DFT results

1. LaFeSi in #129, (100) slab, 8.1 Å thin film: GGA-PBEsol density of states within about 0.2 eV of the Fermi level 1.281 states/eV per atom
2. TiNbGe4 in Amm2: GGA-PBE density of states within about 0.2 eV of the Fermi level 0.565 states/eV per atom
3. Ru2PtNi2Al5 in #123, (110) slab, 4.3 Å thin film: r²SCAN (remark: doubtful) density of states within about 0.2 eV of the Fermi level 0.613 states/eV per atom
4. copper(II) oxide (CuO) in #131, (101) slab, 10.2 Å thin film: GGA-PBEsol density of states within about 0.2 eV of the Fermi level 0.619 states/eV per atom
5. IrCo2Al in #71, (010) slab, 6.1 Å thin film: GGA-PBE density of states within about 0.2 eV of the Fermi level 0.977 states/eV per atom, spin polarisation near the Fermi level -49.67 %, largest spin moment on one atom 1.792 μB
6. ReFe3 in #194: GGA-PBEsol density of states within about 0.2 eV of the Fermi level 1.048 states/eV per atom
7. MoAlB MAB phase, (001) slab, 10.8 Å thin film: WC density of states within about 0.2 eV of the Fermi level 0.409 states/eV per atom
8. Hf2TiSe6 in #148, two-dimensional crystal, number of layers: 2: LDA (remark: doubtful) density of states within about 0.2 eV of the Fermi level 0.138 states/eV per atom
9. HfTiSi in #63, (001) slab, 4.3 Å thin film: GGA-PBEsol density of states within about 0.2 eV of the Fermi level 0.810 states/eV per atom
10. face-centered cubic cobalt, (110) slab, 3.7 Å thin film: r2SCAN+rVV10 density of states within about 0.2 eV of the Fermi level 1.098 states/eV per atom, spin polarisation near the Fermi level -76.40 %, largest spin moment on one atom 2.094 μB
11. VSi2, (001) film, about 10 Å thick: rVV10 density of states within about 0.2 eV of the Fermi level 0.783 states/eV per atom
12. Heusler LiIrGa2: LDA density of states within about 0.2 eV of the Fermi level 0.407 states/eV per atom, mean Fermi velocity 7.809 10⁵ m/s
13. Ga3Sn, slab model of the (010) surface, ~8 Å thick, indexed on the ordered crystal's axes: GGA-PBEsol (remark: doubtful) density of states within about 0.2 eV of the Fermi level 0.255 states/eV per atom
14. tetragonal rutile vanadium dioxide, (100) slab, 11.3 Å thin film: GGA-PBEsol density of states within about 0.2 eV of the Fermi level 0.473 states/eV per atom, largest spin moment on one atom 1.262 μB
15. ZrWTe8 in #89: GGA-PBE density of states within about 0.2 eV of the Fermi level 0.305 states/eV per atom, shear modulus (Hill average) 20.45 GPa, Young's modulus (Hill average) 50.64 GPa, elastic constant C11 73.88 GPa, elastic constant C12 14.17 GPa, elastic constant C13 9.70 GPa
16. ordered Ge0.75Sn0.25 in #156: GGA-PBEsol density of states within about 0.2 eV of the Fermi level 0.098 states/eV per atom
17. ordered Zr0.5Ti0.5Si in #26, (010) slab, 15.4 Å thin film: PW91 density of states within about 0.2 eV of the Fermi level 0.626 states/eV per atom
18. MnCoB4 in #25, (110) slab, 9.4 Å thin film: GGA-PBEsol density of states within about 0.2 eV of the Fermi level 0.390 states/eV per atom
19. Ti3CN2 in #164, (10-10) slab, 5.2 Å thin film: GGA-PBE density of states within about 0.2 eV of the Fermi level 0.522 states/eV per atom
20. CoFe in #65: LDA density of states within about 0.2 eV of the Fermi level 0.887 states/eV per atom, mean Fermi velocity 3.693 10⁵ m/s, spin polarisation near the Fermi level -66.31 %, largest spin moment on one atom 2.646 μB [observed: CoFe (ordered CsCl type, Pm-3m): ordered moment = 3.05 μB (for Fe, approximate)]
21. CoAuSi2 in #31, (100) slab, 5.3 Å thin film: GGA-PBE density of states within about 0.2 eV of the Fermi level 0.501 states/eV per atom
22. Rh2Al9, slab model of the (001) surface, ~9 Å thick, outermost Al replaced by Ru: GGA-PBEsol density of states within about 0.2 eV of the Fermi level 0.684 states/eV per atom
23. niobium diselenide (NbSe2) in #194, two-dimensional crystal, number of layers: 2: LDA density of states within about 0.2 eV of the Fermi level 0.862 states/eV per atom
24. niobium diarsenide (NbAs2) in #139, (110) slab, 9.6 Å thin film: r²SCAN density of states within about 0.2 eV of the Fermi level 0.357 states/eV per atom